DFT results

At the RPBE-D3//r2SCAN+rVV10 level, Mo(CO)6 on an a-Si3N4 slab with 4.3 NH2 and 4.3 NH per nm² (coverage 0.86 per nm², reacted: MoC6H2NO6 (with NH2 from the surface, on Si)) (remark: not checked against measurements; one small patch, and a learned potential made the glass; the surface is metastable, as it has a lower form; other products may be lower) shows an adsorption energy with surface reaction, referenced to the gas-phase molecule (exothermic negative) of -0.43 eV.

At the RPBE-D3//r2SCAN+rVV10 level, AlMe2Cl adsorbed on GaAs(110), with one OH on each top Ga and one H on each top As (coverage 0.74 per nm², reacted: AlC2H8OCl (with H2O from the surface, on Ga)) (remark: not checked against measurements; counts from the monomer, though the vapour can be largely dimers; the surface is metastable, as it has a lower form; other products may be lower) shows an adsorption energy with surface reaction, referenced to the gas-phase molecule (exothermic negative) of -1.84 eV.

According to r2SCAN+rVV10, SnCl4 adsorbed on bare NiSi(010), in the setting Pnma, whose b is the shortest axis (coverage 0.89 per nm², reacted: split into SnCl2 (on Ni and Si) and 2 × Cl (on Si), 2 Sn-Cl bonds opened) (remark: not checked against measurements; the thin slab distorts; the surface is metastable, as it has a lower form; other products may be lower) has an adsorption energy with surface reaction, referenced to the gas-phase molecule (exothermic negative) of -4.30 eV.

At the r2SCAN+rVV10 level, SiHMe3 adsorbed on bare Ir(111) (coverage 0.98 per nm², reacted: split into SiC3H9 (on Ir) and H (on Ir), 1 Si-H bond opened) (remark: this method missed its lab check; other products may be lower) shows an adsorption energy with surface reaction, referenced to the gas-phase molecule (exothermic negative) of -1.94 eV.

According to rev-vdW-DF2, GaEt3 adsorbed on bare C54-TiSi2(001) (coverage 0.64 per nm², reacted: split into GaC4H10 (on Si and Ti) and C2H5 (on Si and Ti), 1 Ga-C bond opened) (remark: not checked against measurements; the thin slab distorts; the surface is metastable, as it has a lower form; other products may be lower) has an adsorption energy with surface reaction, referenced to the gas-phase molecule (exothermic negative) of -2.46 eV.

At the rev-vdW-DF2 level, clean c-TaN(100) substrate, distorted, after H2O adsorption (coverage 0.65 per nm², reacted: split into OH (on Ta) and H (on N), 1 O-H bond opened) (remark: the same calculation in r2SCAN+rVV10 missed its lab check; the thin slab distorts; the surface is metastable, as it has a lower form; other products may be lower) shows an adsorption energy with surface reaction, referenced to the gas-phase molecule (exothermic negative) of -2.55 eV.

According to rev-vdW-DF2//r2SCAN+rVV10, SiH2Cl2 adsorbed on Si(100)-(2×1) with one NH2 and one H per dimer, all NH2 on the same side of the row (coverage 0.85 per nm², reacted: split into SiNH4Cl (with NH2 from the surface, unbound) and Cl (on Si), 1 Si-Cl bond opened) (remark: not checked against measurements; other products may be lower) has an adsorption energy with surface reaction, referenced to the gas-phase molecule (exothermic negative) of -0.73 eV.

At the HSE06-D3//r2SCAN+rVV10 level, SiI4 adsorbed on amorphous Al2O3 with 7.2 OH per nm² (coverage 0.90 per nm², reacted: split into SiI3 (on O) and I (unbound), 1 I-Si bond opened) (remark: not checked against measurements; one small patch, and a learned potential made the glass; the surface is metastable, as it has a lower form; other products may be lower) shows an adsorption energy with surface reaction, referenced to the gas-phase molecule (exothermic negative) of -2.06 eV.

According to ωB97M-V//r2SCAN+rVV10, amorphous SiO2 bearing 4.1 OH per nm², with adsorbed CH2 (coverage 0.69 per nm², reacted: CH3 (with H from the surface, on O)) (remark: the same calculation in r2SCAN+rVV10 missed its lab check; one small patch, and a learned potential made the glass; the surface is metastable, as it has a lower form; other products may be lower) has an adsorption energy with surface reaction, referenced to the gas-phase molecule (exothermic negative) of -4.11 eV.

According to r2SCAN+rVV10, N2H4(ads) on TiN(111) with oxygen termination (1 ML, next nitrogen sites) and an H:O ratio of 1:3 in the terminating layer, H being bound to O (coverage 1.08 per nm², reacted: N2H5 (with H from the surface, unbound)) (remark: not checked against measurements; an idealized termination; other products may be lower) has an adsorption energy with surface reaction, referenced to the gas-phase molecule (exothermic negative) of -0.96 eV.

According to r2SCAN+rVV10, HBr adsorbed on fluorinated bixbyite Y2O3(111), with 3.1 bridging F per nm² (coverage 0.52 per nm², reacted: split into Br (on Y) and H (on O), 1 Br-H bond opened) (remark: not checked against measurements; other products may be lower) has an adsorption energy with surface reaction, referenced to the gas-phase molecule (exothermic negative) of -2.88 eV.

At the rev-vdW-DF2//r2SCAN+rVV10 level, clean monoclinic HfO2(001) substrate after H2S adsorption (coverage 0.95 per nm², reacted: split into SH (on Hf) and H (on O), 1 S-H bond opened) (remark: not checked against measurements; the surface is metastable, as it has a lower form; other products may be lower) shows an adsorption energy with surface reaction, referenced to the gas-phase molecule (exothermic negative) of -2.03 eV.

According to rev-vdW-DF2, MoF6 on unpassivated RuAl(110) (coverage 1.00 per nm², reacted: split into MoF5 (on Al and Ru) and F (on Al and Ru), 1 Mo-F bond opened) (remark: the same calculation in r2SCAN+rVV10 missed its lab check; other products may be lower) has an adsorption energy with surface reaction, referenced to the gas-phase molecule (exothermic negative) of -3.29 eV.

At the rev-vdW-DF2//r2SCAN+rVV10 level, ZnMe2 adsorbed on fluorinated bixbyite In2O3(111), with 10.1 F per nm² (coverage 0.56 per nm², reacted: split into ZnCH3 (on F) and CH3 (on O), 1 Zn-C bond opened) (remark: not checked against measurements; electrons probably enter the slab's conduction band, so it's sensitive to the cell and method; one of several forms of this termination; other products may be lower) shows an adsorption energy with surface reaction, referenced to the gas-phase molecule (exothermic negative) of -2.19 eV.

According to r2SCAN+rVV10, BrF3 on clean Cu(111) (coverage 1.14 per nm², reacted: split into Br (on Cu) and 3 × F (on Cu), 3 Br-F bonds opened) (remark: this method missed its lab check) has an adsorption energy with surface reaction, referenced to the gas-phase molecule (exothermic negative) of -8.33 eV.

At the r2SCAN+rVV10 level, ZnEt2 adsorbed on Si0.5Ge0.5(100)-(2×1), with one Cl on each dimer atom (coverage 0.82 per nm², reacted: split into ZnC2H5Cl (with Cl from the surface, on Cl) and C2H5 (on Ge), 1 Zn-C bond opened) (remark: not checked against measurements; one random arrangement of the alloy; other products may be lower) shows an adsorption energy with surface reaction, referenced to the gas-phase molecule (exothermic negative) of -1.65 eV.

At the r2SCAN+rVV10 level, Cl2 on clean Ta(110) (coverage 0.81 per nm², reacted: split into 2 × Cl (on Ta), 1 Cl-Cl bond opened) (remark: this method missed its lab check) shows an adsorption energy with surface reaction, referenced to the gas-phase molecule (exothermic negative) of -7.43 eV.

According to vdW-DF2, CO2 on unpassivated NiAl(110) (coverage 1.08 per nm², reacted: split into O (on Al and Ni) and CO (on Ni), 1 C-O bond opened) (remark: the same calculation in r2SCAN+rVV10 missed its lab check; other products may be lower) has an adsorption energy with surface reaction, referenced to the gas-phase molecule (exothermic negative) of -1.35 eV.

At the rev-vdW-DF2//r2SCAN+rVV10 level, acetylacetone (enol) adsorbed on fluorinated wurtzite ZnO(10-10), with 11.9 F per nm² (coverage 0.75 per nm², reacted: split into C5H7O2 (on Zn) and H (on O), 1 O-H bond opened) (remark: not checked against measurements; the surface is metastable, as it has a lower form; other products may be lower) shows an adsorption energy with surface reaction, referenced to the gas-phase molecule (exothermic negative) of -0.96 eV.

At the r2SCAN+rVV10 level, hexafluoroacetylacetone (enol) adsorbed on bare amorphous InGaZnO4 (coverage 0.86 per nm², reacted: split into C5HO2F6 (on In and Zn) and H (on O), 1 O-H bond opened) (remark: not checked against measurements; one small patch, and a learned potential made the glass; other products may be lower) shows an adsorption energy with surface reaction, referenced to the gas-phase molecule (exothermic negative) of -2.62 eV.

At the rev-vdW-DF2//r2SCAN+rVV10 level, SiCl4 adsorbed on fluorinated monoclinic ZrO2(001), with 7.5 bridging F per nm² (coverage 0.93 per nm², reacted: split into SiCl3 (on O and Zr) and Cl (on Zr), 1 Si-Cl bond opened) (remark: not checked against measurements; other products may be lower) shows an adsorption energy with surface reaction, referenced to the gas-phase molecule (exothermic negative) of -1.23 eV.

At the r2SCAN+rVV10 level, adsorbed SiH4 on clean CoSi2(111) with a Si–Co–Si triple layer as the outermost layer (coverage 0.91 per nm², reacted: split into SiH3 (on Co) and H (on Co and Si), 1 Si-H bond opened) (remark: not checked against measurements; other products may be lower) shows an adsorption energy with surface reaction, referenced to the gas-phase molecule (exothermic negative) of -1.72 eV.

At the RPBE-D3//r2SCAN+rVV10 level, F2 adsorbed on Ge(100)-(2×1), with one H on each dimer atom (coverage 0.78 per nm², reacted: split into HF (with H from the surface, unbound) and F (on Ge), 1 F-F bond opened) (remark: not checked against measurements) shows an adsorption energy with surface reaction, referenced to the gas-phase molecule (exothermic negative) of -6.16 eV.

At the vdW-DF2 level, HCl on clean Ti(0001) (coverage 0.84 per nm², reacted: split into Cl (on Ti) and H (on Ti), 1 Cl-H bond opened) (remark: the same calculation in r2SCAN+rVV10 missed its lab check) shows an adsorption energy with surface reaction, referenced to the gas-phase molecule (exothermic negative) of -3.82 eV.

At the rev-vdW-DF2//r2SCAN+rVV10 level, adsorbed SiF4 on clean anatase-TiO2(101) (coverage 0.86 per nm², reacted: split into SiF3 (on O and Ti) and F (on Ti), 1 Si-F bond opened) (remark: not checked against measurements; other products may be lower) shows an adsorption energy with surface reaction, referenced to the gas-phase molecule (exothermic negative) of -0.99 eV.

According to rev-vdW-DF2, MoO2Cl2 on clean Rh(111) (coverage 1.01 per nm², reacted: split into MoO2Cl (on Rh) and Cl (on Rh), 1 Mo-Cl bond opened) (remark: the same calculation in r2SCAN+rVV10 missed its lab check; other products may be lower) has an adsorption energy with surface reaction, referenced to the gas-phase molecule (exothermic negative) of -2.72 eV.

At the HSE06-D3//r2SCAN+rVV10 level, atomic O adsorbed on diamond(111), with one H on each top C atom (coverage 1.14 per nm², reacted: OH (with H from the surface, on C)) (remark: not checked against measurements; other products may be lower) shows an adsorption energy with surface reaction, referenced to the gas-phase molecule (exothermic negative) of -4.36 eV.

According to vdW-DF2, SiH2(NHtBu)2 adsorbed on bare Mo(110) (coverage 0.65 per nm², reacted: split into SiC8H21N2 (on Mo) and H (on Mo), 1 Si-H bond opened) (remark: the same calculation in r2SCAN+rVV10 missed its lab check; other products may be lower) has an adsorption energy with surface reaction, referenced to the gas-phase molecule (exothermic negative) of -2.16 eV.

According to RPBE-D3//r2SCAN+rVV10, SiMe3Cl adsorbed on hydroxylated β-Ga2O3(010), with 5.8 terminal OH and 5.8 bridging OH per nm² (coverage 0.73 per nm², reacted: split into SiC3H9 (on O) and Cl (on Ga), 1 Si-Cl bond opened) (remark: not checked against measurements; other products may be lower) has an adsorption energy with surface reaction, referenced to the gas-phase molecule (exothermic negative) of -1.47 eV.

At the HSE06-D3//r2SCAN+rVV10 level, F2 on 4H-SiC(0001) terminated by one OH group per surface Si atom (coverage 1.02 per nm², reacted: split into F (on Si) and HF (with H from the surface, unbound), 1 F-F bond opened) (remark: not checked against measurements; an idealized termination; other products may be lower) shows an adsorption energy with surface reaction, referenced to the gas-phase molecule (exothermic negative) of -4.04 eV.

At the RPBE-D3//r2SCAN+rVV10 level, NF3 on unpassivated AlN(10-10) (coverage 1.08 per nm², reacted: split into N (on N) and 3 × F (on Al), 3 F-N bonds opened) (remark: not checked against measurements; other products may be lower) shows an adsorption energy with surface reaction, referenced to the gas-phase molecule (exothermic negative) of -10.22 eV.